- hydroxylated monoclinic HfO2(-111) slab carrying 2.3 bridging and 2.3 terminal OH groups per square nanometer, band of the bend of OH bonded to two Hf (the higher in wavenumber of 2 such; one mode per cell) at the reacting site after the step O-H* + O-HfCl3* → (O)2HfCl2* + HCl (earlier: HfCl4 binds at O-H and loses Cl as HCl), 1.3 nm² per periodic cell: r2SCAN+rVV10 (remark: such values missed their lab check in r2SCAN+rVV10; the product may have lower forms) harmonic wavenumber 1074 cm-1, harmonic wavenumber with D in place of H 779 cm-1